{"formula": "La4PbGeI4", "sg": "C2/m", "xc": "MACE-MPA-0+D3(BJ) (machine-learned potential)", "formation enthalpy [eV atom⁻¹]": -1.42}